DFT results

Calculations on gaseous Zn(hfac)2 (from the crystal with space group C2/c, 4 formula units per primitive cell, an ordered model of a disordered crystal) with rev-vdW-DF2 yield a lowest harmonic vibrational wavenumber of 12 1/cm.

Calculations on a chlorine substitutional on antimony (Cl_{Sb}) in zinc-blende gallium antimonide in F-43m, No. 216 (charge +2) with r2SCAN + T-matrix (remark: not checked against measurements; the defect's scattering is probably a little low; a charged defect's resonance can depend on the cell's size; rough, as an atom is too loosely held to be harmonic) yield a f_res,min from the phonon scattering phase shifts, sharp or broad resonance of 0.97 THz.

Calculations on a chlorine–nitrogen defect pair (Cl_{C}–N_{i}) in 4H-silicon carbide (4H polytype, charge -1, spin 1/2, on the hexagonal site of C, about Cs symmetry) with DD-PBE0 on HSE06 geometries yield a total carbon spin population of 0.37 electrons, a total chlorine spin population of 0.01 electrons, a total nitrogen spin population of 0.01 electrons and a total silicon spin population of 0.61 electrons.

With HSE06 ΔSCF on r2SCAN geometries, we obtain for a Ga atom (with a share of the trapped electrons; neighbours O at 1.86, 1.87 and 1.92 Å; nearest metal Zn at 2.62 Å; 1.54 Å from the defect) at an O vacancy (charge 0; the missing O was bonded to 2 Ga and 1 Zn; nearest metals Ga at 1.5 Å, Ga at 1.5 Å, Zn at 2.0 Å, Ga at 2.9 Å and Zn at 3.5 Å) in amorphous In-Ga-Zn oxide (In:Ga:Zn = 1:3:2) (remark: not checked against measurements; a learned potential made the glass) a Ga 2p BE shift vs. mean Ga BE of the defect-free film of 0.11 eV.

Calculations on a silver substitutional on hafnium (Ag_{Hf}) in HZO (HfZrO4) in Pc, No. 7 (polar orthorhombic phase, Hf and Zr in alternate (001) planes, charge -2, spin 1/2, about C1 symmetry, nucleus: O with 1 Hf at 2.06 Å, 1 Zr at 2.06 Å and 1 Ag at 2.10 Å, 2.1 Å from the atom with the most spin) with PBEsol on HSE06 geometries yield a ¹⁷O A_iso of -47.7 MHz, a uniaxial hyperfine constant b of the oxygen-17 nucleus (A∥ = a + 2b) of -20.7 MHz, an oxygen-17 quadrupole coupling constant (QCC) of -3.62 MHz and a Voronoi spin population of the atom of 0.133 electrons.

Calculations on the gas-phase dissociation NbCl5(py)⁻ → NbCl4(py)⁻ + Cl (py: pyridine) with ωB97M-V//ωB97X-D3(BJ) (remark: not checked against measurements) yield a fragmentation energy at 0 K of 3.55 eV.

Calculations on an oxygen–vacancy defect pair (O_{i}–V_{Al}) in Pd2Al3 in P-3m1, No. 164 (vacancy on the 1a Al site) with LAK + defect scattering theory (remark: not checked against measurements; only metastable, as the same atoms are lower as a pair) yield an orientationally averaged specific residual resistivity (dilute limit) of 35.1 μΩ cm per at.%.

Calculations on an unsupported Ø 0.58 nm nanowire with [0001] axial orientation, made of titanium (Ti) in P63/mmc, No. 194 (7 atoms per repeat) with PBEsol on rescaled r2SCAN geometries (remark: this method missed its lab check on elements' work functions; partly reconstructed from the ideal cut) yield an electron work function of 3.35 eV.

Calculations on the etch step *Hf + *OH + HF(g) + NH3(g) → *Hf-F + H2O(g) + NH3(g) (HF turning OH into H2O, with NH3 as the proton's relay) on hydroxylated monoclinic HfO2(001), with 7.6 bridging OH per nm² (1.06 nm² cell) with r2SCAN+rVV10 (remark: the saddle covers only a later part of the step) yield a r‡(O-Hf), longer of two cleaved bonds of 3.18 Å and a lower bound on the imaginary frequency of the transition state of 338 1/cm.

With optB88-vdW//rev-vdW-DF2, we obtain for the reaction Cu(Me-amd)* → Cu* + Me-amd* on Al-terminated θ-CuAl2(001) (Me-amd: N,N'-dimethylacetamidinate) (remark: the same calculation in rev-vdW-DF2 missed its lab check; the saddle has no imaginary mode on a rigid slab) a barrier height from the adsorbed reactant to the transition state of 0.21 eV and a transition-state energy relative to the gas-phase reactant of -4.27 eV.

With ωB97X-D3(BJ), we obtain for gaseous ScBrCl2 a net dipole moment of 0.04 D.

Calculations on a surface Zn atom (bonded to 3 O, and to C of the adsorbate; 0.3 Å above the adsorbate-free surface's top heavy atom) beside the adsorbed product of the step InMe3 → InMe2* + Me* on adsorbate-free wurtzite-type ZnO(10-10) (coverage 0.75 per nm²) with r2SCAN+rVV10 (remark: the product may have lower forms) yield a shortest Zn–O bond length of 2.04 Å, a longest Zn–O bond length of 2.06 Å and a Zn(surface)-C(adsorbate) bond distance of 1.97 Å.